{"formula": "Li1 Rh1 S1 Se1", "sg": "#164", "case": "temperature: 300, bands: hse06, carriers: holes, doping: 19", "xc": "strained cells' levels (r2SCAN, without spin-orbit coupling)", "DP constant for holes [eV]": 0.7}
{"formula": "pyrite-type MgSe2", "sg": "#205", "case": "temperature: 300, carriers: holes, doping: 19", "xc": "r2SCAN", "DP constant for holes [eV]": 1.4, "high-frequency dielectric constant used as input to AMSET": 6.5}
{"formula": "Al1 Cu1 S4 Zn2", "sg": "#82", "case": "temperature: 300, bands: hse06, carriers: holes, doping: 19", "xc": "strained cells' levels (r2SCAN, without spin-orbit coupling)", "DP constant for holes [eV]": 0.8}
{"formula": "ordered In0.5Al0.5I2", "sg": "#88", "case": "temperature: 300, bands: hse06, carriers: holes, doping: 19", "xc": "strained cells' levels (r2SCAN, without spin-orbit coupling)", "DP constant for holes [eV]": 3.2}
{"formula": "ordered PdI0.5Cl1.5", "sg": "#1", "case": "temperature: 300, bands: hse06, carriers: holes, doping: 19", "xc": "strained cells' levels (r2SCAN, without spin-orbit coupling)", "DP constant for holes [eV]": 2.2}
{"formula": "Cd1 Ge1 S4 Zn1", "sg": "#82", "xc": "strained cells' levels (r2SCAN, without spin-orbit coupling)", "DP constant for holes [eV]": 1.1}